First-principles data

monoclinic HfO2, W replacing Hf, charge +2, atom: Hf with 7 O at 2.03 to 2.21 Å, 3.9 Å from the defect by HSE06 ΔSCF on r2SCAN geometries (remark: such values missed their lab check, which had only other elements; the frozen core may make Hf's shifts 10 to 20% too large) => Hf 4f XPS chemical shift relative to the defect-free host 0.56 eV
Ru(0001), with a full layer of H in fcc hollows, N atom (bonded to 2 C and Zr; one of 3 alike) of intact adsorbed Zr(NMe2)4, coverage 0.99 per nm² by r2SCAN ΔSCF on r2SCAN+rVV10 geometries (remark: not checked against measurements; partly dissociated, with a bond stretched by over 18%; a bond of the surface opens) => initial-state part of the N 1s shift (relative to N bonded to 2 C and Zr in gaseous Zr(NMe2)4, after adding the adsorbate-free surface's work function) 1.32 eV
amorphous 1:3:6 indium-gallium-zinc oxide, O atom (bonded to 1 Ga and 3 Zn; 3.58 Å from the defect) at an O vacancy (charge +2; the missing O was bonded to 1 In and 2 Zn; nearest metals In at 2.3 Å, Zn at 2.6 Å, Zn at 2.9 Å, Zn at 2.9 Å and Zn at 3.1 Å) by r2SCAN (remark: such values missed their lab check; a learned potential made the glass) => ¹⁷O quadrupole coupling constant (C_Q) -2.30 MHz, EFG asymmetry parameter η 0.60
amorphous InGaZnO4 of low density (4.75 g/cm³), O atom (bonded to 1 In and 2 Ga; 2.00 Å from the defect) at interstitial H (charge +1; as a hydroxyl; nearest metals In at 2.8 Å, In at 2.8 Å, Ga at 2.8 Å, In at 2.9 Å and Ga at 2.9 Å) by HSE06 on r2SCAN geometries (remark: such values missed their lab check; a learned potential made the glass) => ¹⁷O quadrupole coupling constant (C_Q) 5.60 MHz
gaseous WOCl4(SMe2), name: tetrachloro(dimethyl sulfide)oxotungsten by ωB97M-V//ωB97X-D3(BJ) => S 3p contribution to the orbital from which the electron is removed in vertical ionisation 73 %, Cl 3p contribution to the orbital from which the electron is removed in vertical ionisation 10 %, H 1s contribution to the orbital from which the electron is removed in vertical ionisation 9 %, root-mean-square (RMS) radius of the orbital from which the electron is removed in vertical ionization 1.9 angstrom
H-covered 4H-SiC(000-1) with bilayer steps, apart from the reacting sites, reaction C2H2(g) → C2H2* (addition to dangling bonds; one C atom bonds to the bare site) at a bare Si atom at a step's edge, a neighbouring Si bears H, 2.62 nm² cell by HSE06-D3(BJ)//r2SCAN+rVV10 (remark: not checked against measurements) => adsorption energy before reaction (negative if bound) -0.30 eV, reaction energy relative to the separated reactants -1.37 eV
the gas-phase silylation BBr3 + SiH4 → BBr2SiH3 + HBr by PW6B95-D3(BJ)//ωB97X-D3(BJ) (remark: not checked against measurements) => H(products) − H(reactants) at 298 K 77.3 kJ mol⁻¹
bare Cu(111) surface, ordered monolayer of the thiol C11H22S (R-SH → RS* + ½ H2, R = undec-10-enyl), 3.64 molecules per nm², 1 per cell by optB88-vdW on rev-vdW-DF2 geometries (remark: not checked against measurements; noisy by about 0.05 eV) => work function Φ of the uncoated substrate 5.08 eV
H at O's lattice site in an m-HfO2(010) stack between TiN(001) electrodes, 1.8 Å from the electrode's outer plane at interface 1, at a site bonded to 3 Hf + 1 Ti, 9.4×10¹³ per cm² by PBEsol (remark: one site in one model; not checked against measurements) => defect formation energy at the electrode Fermi level, referenced to H2 and O2 molecules 4.81 eV
cubic In2O3, Ga replacing In, charge +1, spin 1/2, on the In site with 6 O at a mean 2.18 Å, about C1 symmetry, nucleus: Ga with 6 O at 1.97 to 2.13 Å, part of the defect, 2.13 Å from the atom with the most spin by r2SCAN on HSE06 geometries (remark: the isotropic part lacks core polarization; in a test radical the isotropic part was over 25% off the all-electron value) => isotropic hyperfine parameter a(⁶⁹Ga) -45.6 MHz, Ga-69 dipolar hyperfine constant A_dip (A∥ = A_iso + 2A_dip) -0.75 MHz
gaseous PtClI(CO)2 by ωB97X-D3(BJ) => net dipole moment 4.95 D
amorphous 2:1:3 indium-gallium-zinc oxide, O atom (neighbours Ga at 1.86 Å (which has 4 O), In at 2.16 Å (5 O), In at 2.23 Å (6 O), In at 2.33 Å (6 O); 2.77 Å from the defect) at an O vacancy (charge +1; the missing O was bonded to 2 In, 1 Ga and 1 Zn; nearest metals Ga at 1.8 Å, In at 2.3 Å, In at 2.4 Å, Zn at 2.5 Å and Ga at 3.2 Å) by LAK on r2SCAN geometries (remark: a learned potential made the glass; it may ionize in a larger cell; this form is never the stable one in HSE06) => atomic s spin population ρs in the PAW sphere 0.006 electrons, p-electron spin moment of the atom within its PAW sphere 0.037 electrons